DFT results

DFT-r2SCAN predicts that a molybdenum interstitial defect (Moᵢ) in N₂TaTi (space group #141) (ordered phase of the alloy) has a Bader charge of Mo of 0.38 e, a magnetic moment of Mo of 0.0 μB, a relaxation volume of 24.7 Å³, a shortest Mo-N distance of 2.01 Å, a shortest Mo-Ti distance of 2.21 Å and a shortest Mo-Ta distance of 2.54 Å.
r2SCAN ΔSCF on r2SCAN+rVV10 geometries predicts that a C atom (in C4H12N2Si; bonded to 3 H and N; one of 4 alike) of reacted SiH2(NMe2)2 (split into C4H12N2Si (on Rh) and 2 × H (on Rh)) on adsorbate-free Rh(111) (coverage = 1.01/nm2) (remark: its lab check passed, but had no case like this; other products may be lower; the hole is probably overscreened in this small cell; a charge-transfer final state, so the main line may lie higher) has a core-level C 1s binding energy (from the Fermi level, calibrated to one measured line) of 286.15 eV.
PBEsol on rescaled r2SCAN geometries gives a free-standing (110) nanofilm (thickness 1.06 nm) of AlIr (space group #221) (5 atomic layers thick, top surface covered by an ordered chlorine overlayer at 7.9 atoms nm⁻², T = 300 K, current ∥ [1-10]) (remark: not checked against measurements; the adsorbed atoms are so close that they probably repel and overlap) a ballistic conductance per width (Fermi level shifted by -0.2 eV) of 5.09 G₀/nm, a ballistic conductance per width (Fermi level shifted by -0.1 eV) of 5.13 G₀/nm, a ballistic conductance per width (Fermi level shifted by +0.1 eV) of 4.38 G₀/nm and a ballistic conductance per width (Fermi level shifted by +0.2 eV) of 3.88 G₀/nm.
ωB97X-D3(BJ) predicts that the gas-phase ligand-exchange reaction Al(C₂H₅)₃ + Al(CH₃)₃ → Al(C₂H₅)₂(CH₃) + Al(C₂H₅)(CH₃)₂ has a Al-C distance (reacting bond in the first reactant) of 1.96 Å, a Al-C Mayer bond order (reacting bond in the first reactant) of 1.03, a Hirshfeld charge on the Al in the first reactant of 0.57 e, a Al-C distance (reacting bond in the second reactant) of 1.96 Å, a Al-C Mayer bond order (reacting bond in the second reactant) of 1.05 and a Hirshfeld charge on the Al in the second reactant of 0.59 e.
r2SCAN+rVV10 gives Rh_6 cluster on the clean MgO(100) surface (most stable structure that is 3D or stands on the surface) a shortest Rh-Rh distance within the cluster of 2.32 Å, a shortest distance to a surface O atom of 2.20 Å, a net Bader charge on the cluster of -0.57 e, a net Hirshfeld spin moment on the cluster of 5.8 μB and an adhesion energy against the free cluster frozen in this shape (positive if bound) of 4.90 eV.
r2SCAN+rVV10//rev-vdW-DF2 predicts that Si-terminated HfSi(210) (lattice constants b < c < a) with adsorbed CH₃CH₂CH₂CH₃ (remark: the same calculation in rev-vdW-DF2 missed its lab check on binding energies) has a harmonic free energy of adsorption at 10 Pa (200 °C) of 0.56 eV, a harmonic free energy of adsorption at 10 Pa (300 °C) of 0.80 eV and a harmonic free energy of adsorption at 10 Pa (400 °C) of 1.03 eV.
DFT-PBEsol gives substitutional molybdenum on the aluminum site (Mo_Al) in wurtzite AlN (q = +3) (remark: from a small supercell, whose images affect the defect strongly) an on-site force constant of Mo (softest direction) of 36.8 eV/Å², an on-site force constant of Mo (intermediate direction) of 45.2 eV/Å² and an on-site force constant of Mo (stiffest direction) of 45.2 eV/Å².
r2SCAN+rVV10 predicts that the band of the rock of CH3 bonded to Si (the 2nd highest in wavenumber of 3 such; one mode per cell) at the reacting site before the step O-H* + O-SiMe2(NMe2)* → (O)2SiMe2* + HNMe2 (earlier: SiMe2(NMe2)2 binds at O-H and loses NMe2 as HNMe2) on OH-terminated amorphous SiO₂ (4.1 OH nm⁻²) (supercell cross-section 1.5 nm²) (remark: not checked against measurements; one small patch, and a learned potential made the glass) has an infrared intensity (per cell, field normal to the surface) of 0.0 km/mol.